crystal & symmetry & case & method & result \\
\hline
In₆AlAsSb₆ & Imm2, #44 & - & PBEsol & shear modulus (Hill average) 22.20 GPa; Young's modulus (Hill average) 57.23 GPa; highest zone-centre vibration of the computed cell 297.8 cm⁻¹; Poisson's ratio (Hill average) 0.289; Vickers hardness (empirical estimate) 3.352 GPa; longitudinal speed of sound in a polycrystal 3.685 km/s \\
MgY2SiO6 & R-3 & - & PBEsol & shear modulus (Hill average) 73.08 GPa; Young's modulus (Hill average) 191.9 GPa; elastic constant C11 316.5 GPa; elastic constant C12 125.5 GPa; elastic constant C13 80.26 GPa \\
1T-SiTe2 & P-3m1 & +1% uniaxial strain along [11-20] & BEEF-vdW & mean Fermi velocity 5.064 10⁵ m/s; energy relative to the unstrained cell 0.314 meV/atom; uniaxial stress, positive in tension 0.344 GPa \\
Ta₃Nb₃As₃Sb₂P & C2, #5 & pressure: 4 GPa & r2SCAN & lattice constant a 4.962 Å; lattice constant b 11.76 Å; lattice constant c 7.804 Å; density 10.14 g/cm³; mean distance to the nearest neighbour 2.594 Å; shortest distance from Nb to its first shell of neighbours 2.579 Å \\